crystal; space group; theory; result
ThB4O8; C2/c, No. 15; r²SCAN; "ratio of bulk to shear moduli (K/G) 1.40; longitudinal speed of sound 7.44 km/s; transverse acoustic velocity 4.50 km/s; average acoustic velocity 4.97 km/s; characteristic Debye temperature Θ 721 K; κ_min 2.2 W/(m·K)"
Ca2Ni3RuGe4 (calcium nickel ruthenium germanide); P-4m2, No. 115; r²SCAN; "G 54.8 GPa; Young's modulus 142 GPa; Poisson's coefficient ν 0.29; calculated density 6.55 g/cm^3; bulk modulus B 115 GPa; universal anisotropy index A^U 0.16"
RbVO2(SeO4)·3H2O; P21, No. 4; r²SCAN; bulk modulus B 31 GPa
BaPdNpS3 (barium palladium neptunium sulfide); P21/m, No. 11; r²SCAN; "barium 5p occupation number per atom 6.0; centre of gravity of the occupied Ba 5p states with respect to the Fermi energy -13.42 eV; palladium 4d occupation number per atom 9.2; centre of gravity of the occupied Pd 4d states with respect to the Fermi energy -2.49 eV; neptunium 6d occupation number per atom 2.2; neptunium 5f occupation number per atom 4.0"
Hf-Ta-Co compound HfTa2Co9; R-3m, No. 166; r²SCAN; "hafnium 5d density of states at the Fermi energy per eV per hafnium atom 0.69; tantalum 5d density of states at the Fermi energy per eV per tantalum atom 1.00; cobalt 3d density of states at the Fermi energy per eV per cobalt atom 1.10"
CaAu2(SO4)4; C2/m, No. 12; r²SCAN; "⟨V_Bader⟩(Ca) 12.4 Å3; ⟨V_Bader⟩(Au) 19.3 Å3; ⟨V_Bader⟩(S) 3.6 Å3; ⟨V_Bader⟩(O) 15.0 Å3"
Cs3Ag2SrBr9 (cesium silver strontium bromide); P-3m1, No. 164; r2SCAN+rVV10; "zz component of the Ag electric-field-gradient tensor in its principal axis system -0.55 ×10²¹ V/m²; EFG asymmetry (Ag) 0.00; zz component of the Sr electric-field-gradient tensor in its principal axis system -1.87 ×10²¹ V/m²; EFG asymmetry (Sr) 0.00; size of the Sr NMR quadrupolar coupling C_Q 13.8 MHz; maximum strontium nuclear quadrupole resonance (NQR) frequency 2.29 MHz"
Na2BaGeTe4; I-42m, No. 121; r2SCAN+rVV10; "zz component of the Na electric-field-gradient tensor in its principal axis system -0.64 ×10²¹ V/m²; EFG asymmetry (Na) 0.31; size of the Na NMR quadrupolar coupling C_Q 1.62 MHz; maximum sodium nuclear quadrupole resonance (NQR) frequency 0.824 MHz; zz component of the Ba electric-field-gradient tensor in its principal axis system -5.51 ×10²¹ V/m²; EFG asymmetry (Ba) 0.00"
Ba-Mg-Au compound BaMg3Au; Pm-3m, No. 221; r²SCAN; E_f -0.33 eV/atom
BaCuP2O7; P-1, No. 2; r2SCAN+U; "T_ord (mean field) 31 K; Curie–Weiss temperature -30 K; magnon bandwidth 16 meV; largest spin-wave velocity 13 km/s; velocity of the slowest spin waves 0.82 km/s"
VI2Br; Amm2; r2SCAN+U+rVV10; "nearest-neighbour V–Br distance 2.55 Å; nearest-neighbour V–I distance 2.75 Å"
Li3Sc3TiTe8; R-3m; r2SCAN+rVV10; "nearest-neighbour Ti–Te distance 2.83 Å; nearest-neighbour Sc–Te distance 2.91 Å; nearest-neighbour Li–Te distance 2.94 Å"
Cd4Te3S; Pmm2, No. 25; r2SCAN+rVV10; "zz component of the S electric-field-gradient tensor in its principal axis system -2.47 ×10²¹ V/m²; EFG asymmetry (S) 0.97; size of the S NMR quadrupolar coupling C_Q 4.14 MHz; maximum sulfur nuclear quadrupole resonance (NQR) frequency 2.37 MHz"
Cs2CdZrS4 (cesium cadmium zirconium sulfide); Fddd, No. 70; r2SCAN+rVV10 shifted to the HSE06 gap; "long-wavelength limit of the optical refractive index n_∞ 2.02; clamped-ion dielectric permittivity ε(∞) 4.10; refractive index n (λ = 589 nm) 2.11; long-wavelength Δn 0.096; birefringence at 589 nm 0.110; V-number 17"
CoTa2S6 (cobalt tantalum sulfide); C2/m, No. 12; r2SCAN+rVV10; CBM effective mass 1.50 m_e
Zr15VO32 (zirconium vanadium oxide); P1, No. 1; r2SCAN+U; "44 component of the elastic stiffness tensor in Voigt notation 82.9 GPa; 55 component of the elastic stiffness tensor in Voigt notation 78.9 GPa; 66 component of the elastic stiffness tensor in Voigt notation 115 GPa; 14 component of the elastic stiffness tensor in Voigt notation -2.8 GPa; 15 component of the elastic stiffness tensor in Voigt notation 6.1 GPa; 16 component of the elastic stiffness tensor in Voigt notation -2.6 GPa"